First-principles data

formula, system, method, remark, segregation energy from a substitutional site in bulk Ir (negative if bound) (most stable site) [eV]
P solute atom at the [1-10]-axis Σ11 symmetric tilt CSL boundary on the (113) plane of fcc Ir, A = 0.86 nm² per solute, PBEsol, the same calculation in r2SCAN missed its lab check, -0.98